[r2SCAN] Rh2Al5 (P63/mmc), Mg(Al) (next to 8 Al and 4 Rh), 1 in 20: density of states within about 0.4 eV of the Fermi level = 0.231 states/eV per atom
[MACE-MPA-0 (machine-learned potential)] FeGe3 (P-1): volume = 15.8 Å³ per atom
[PBE0] Rb2ZnAsH (P21/m): theoretical widest gap near the Fermi level = 2.979 eV, theoretical gap between filled and empty levels = 2.979 eV
[r2SCAN] Y3Zn4Ga4 (C2/m): lattice constant a = 8.012 Å, lattice constant b = 14.26 Å, lattice constant c = 4.294 Å